Simulation summary

NiAs-type AuSn, Y_Sn center, 12.5% Y | revTPSS | density of states within about 0.4 eV of the Fermi level 0.390 states/eV per atom
ZnAl2O4 spinel in Fd-3m, Zr substituting for Zn, 1 in 8 | PBEsol+SOC (remark: doubtful: the moment doesn't fit the electron count, so bands are partly filled on this k-mesh) | net spin moment of the cell 1.478 μB | largest spin moment on one atom 1.024 μB | largest orbital moment on one atom, in size 0.070 μB